Simulation summary

With r²SCAN, we obtain for cubic ScZrFe₄ in F4̄3m a field gradient Vzz (Sc) of 0.00 ×10²¹ V/m², a field gradient Vzz (Zr) of 0.00 ×10²¹ V/m², a field gradient Vzz (Fe) of -6.19 ×10²¹ V/m² and a field gradient's asymmetry (Fe) of 0.00.

With r²SCAN, we obtain for orthorhombic CoSnAs in Pmn2₁ a field gradient Vzz (As) of -13.1 ×10²¹ V/m², a field gradient's asymmetry (As) of 0.47, a quadrupole coupling size (As) of 98.2 MHz and a highest NQR line (As) of 50.9 MHz.

With r²SCAN+rVV10, we obtain for orthorhombic Cs₂FeTe₂ in Ibam a field gradient Vzz (Te) of -9.56 ×10²¹ V/m² and a field gradient's asymmetry (Te) of 0.39.

With r²SCAN+rVV10, we obtain for orthorhombic ThPoSe in Pnma a field gradient Vzz (Th) of -9.02 ×10²¹ V/m², a field gradient's asymmetry (Th) of 0.29, a quadrupole coupling size (Th) of 678 MHz, a highest NQR line (Th) of 200 MHz, a field gradient Vzz (Po) of -17.1 ×10²¹ V/m² and a field gradient's asymmetry (Po) of 0.19.

With r²SCAN, we obtain for Ca5Ag4Zn in P4/mmm a field gradient Vzz (Zn) of 0.66 ×10²¹ V/m², a field gradient's asymmetry (Zn) of 0.00, a quadrupole coupling size (Zn) of 1.95 MHz and a highest NQR line (Zn) of 0.585 MHz.

Calculations on monoclinic AgCuScCl₆ in C2/c with r²SCAN+U yield a field gradient Vzz (Sc) of 1.40 ×10²¹ V/m², a field gradient's asymmetry (Sc) of 0.12, a quadrupole coupling size (Sc) of 7.43 MHz and a highest NQR line (Sc) of 1.59 MHz.

Calculations on tetragonal SrRu₄P₃ in P4/mmm with r²SCAN yield a field gradient Vzz (Sr) of -5.01 ×10²¹ V/m², a field gradient's asymmetry (Sr) of 0.00, a quadrupole coupling size (Sr) of 36.9 MHz, a highest NQR line (Sr) of 6.15 MHz, a field gradient Vzz (Ru) of 4.04 ×10²¹ V/m² and a field gradient's asymmetry (Ru) of 0.17.

Calculations on orthorhombic RbTlCu₂Cl₄ in I222 with r²SCAN+rVV10 yield a field gradient Vzz (Cu) of -8.09 ×10²¹ V/m², a field gradient's asymmetry (Cu) of 0.13, a quadrupole coupling size (Cu) of 43.0 MHz, a highest NQR line (Cu) of 21.6 MHz, a field gradient Vzz (Cl) of 9.46 ×10²¹ V/m² and a field gradient's asymmetry (Cl) of 0.34.